Calculated properties

When the O-decorated V_N near the interface between Si3N4 and the polar Al0.25Ga0.75N surfaces (3.9 Å into the Al0.25Ga0.75N from interface 1, the metal face, (0001), of Al0.25Ga0.75N against Si3N4) is calculated with HISS (remark: one site in one model; a metastable level in HSE06; the same calculation in HSE06 missed its lab check), the thermodynamic charge-state transition energy (+1/0) from the valence band top of Al0.25Ga0.75N is 4.42 eV and the thermodynamic charge-state transition energy (0/-1) from the valence band top of Al0.25Ga0.75N is 4.33 eV.

We ran DFT-r2SCAN on N at the O site near the Al0.25Ga0.75N(0001) interface with Al2O3 on top (0.7 Å into the amorphous Al2O3 from interface 1, the Ga face, (0001), of Al0.25Ga0.75N against Al2O3, at a site bonded to 2 Al + 1 Ga) (remark: one site in one model; one charge is only metastable; the glass itself may hold the carrier; a lower electronic state wasn't relaxed; the same calculation in HSE06 missed its lab check) and found that its thermodynamic charge-state transition energy (+3/+2) from the valence band top of Al0.25Ga0.75N is -0.30 eV.